Simulation summary

crystal, symmetry, method, remark, net magnetization [μB/atom]
tetragonal EuZnCl4, #88, r²SCAN+rVV10, the magnetic order is undecided, 1.17
monoclinic Cs2HAsO4·2H2O, #14, r²SCAN+rVV10, -, 0.00
monoclinic Li4TiGeO6, #8, r2SCAN, -, 0.00
orthorhombic ScRhSn, #62, PBE, -, 0.00
tetragonal TaVAl6, #123, r2SCAN, -, 0.00
trigonal Zr2NbC3, #164, r2SCAN, -, 0.00
trigonal Ba2Mn2AuP3, #156, r²SCAN+rVV10, -, 0.00
rhombohedral RbSbF6, #148, r²SCAN+rVV10, -, 0.00
monoclinic TiOF2, #9, r²SCAN+rVV10, -, 0.00
tetragonal LaAu2Si2, #139, r2SCAN, -, 0.00
trigonal LiYSe2, #156, r²SCAN+rVV10, -, 0.00
Mo3Sb4Te2S6, P-6m2, PBEsol, -, 0.00
trigonal SrZn2N2, #164, r2SCAN, -, 0.00
orthorhombic NaTaWS4, #51, r2SCAN, -, 0.00
CsAu2Cd2, I4/mmm, r²SCAN+rVV10, -, 0.00
cubic TiOsS, #216, PBEsol, -, 0.00